Simulation summary

| crystal | case | method | remark | enthalpy at 298 K relative to the separated reactants [kJ/mol] |
|---|---|---|---|---|
| the product complex of the gas-phase silylation MoCp(CO)2(NO) + SiH4 → Mo(SiH3)(CO)2(NO) + CpH | singlet | PW6B95-D3(BJ)//ωB97X-D3(BJ) | not checked against measurements | 114.0 |